monoclinic In3GaAlP5 (space group No. 8); PBEsol; formation energy -0.31 eV/atom
Zr2Pd2AlSb (space group I-42d); HSE06; formation energy -0.95 eV/atom
trigonal WMo3SSe7 (space group No. 156); HSE06+D3(BJ) (remark: doubtful: it includes the strain energy of another functional's geometry); formation energy -0.74 eV/atom
tetragonal YTaSb (space group No. 129); PBEsol; formation energy -0.62 eV/atom
BaPdInSn (space group R3m); PBEsol; formation energy -0.61 eV/atom
hexagonal Ti2PdN (space group No. 194); HSE06 (remark: doubtful: it includes the strain energy of another functional's geometry); formation energy -1.25 eV/atom
L12 Au3Ni (space group Pm-3m); SCAN; formation energy 0.08 eV/atom
AuAlSe2 (space group R-3m); MS-PBEl; formation energy -0.53 eV/atom
orthorhombic dilanthanum trisulfide (space group No. 62); r2SCAN+SOC; formation energy -2.54 eV/atom [lab value: formation enthalpy = -1287 kJ/mol (orthorhombic)]
BeCu2 (space group I4/mmm); r²SCAN; formation energy -0.07 eV/atom
trigonal ZnAl2SnO6 (space group No. 164); HSE06+D3(BJ) (remark: doubtful: it includes the strain energy of another functional's geometry); formation energy -2.22 eV/atom
tetragonal Cs2SnCl4I2 (space group No. 139); TM; formation energy -1.54 eV/atom
rhombohedral HfZrSnSe6 (space group No. 146); r²SCAN (remark: doubtful: it includes the strain energy of another functional's geometry); formation energy -1.13 eV/atom
trigonal CTiV (space group No. 164), (2,2) superlattice; PET-MAD-S 1.6 (machine-learned potential); formation energy -0.68 eV/atom
tetragonal lithium selenoindate (space group No. 141); r²SCAN; formation energy -0.95 eV/atom
cubic Ba2OsH6 (space group No. 225); PBEsol; formation energy -0.59 eV/atom